{"formula": "ordered CsK₂Sb₀.₅P₀.₅", "sg": "P4/mmm", "xc": "HSE06 hybrid DFT", "calculated least direct gap [eV]": 1.87}
{"formula": "Rb₂TlInH₄", "sg": "Pmmn", "xc": "HSE06 hybrid DFT", "calculated least direct gap [eV]": 1.02, "calculated band gap with spin-orbit coupling [eV]": 1.08, "density [g/cm³]": 4.20, "energy above competing phases [meV/atom]": 26}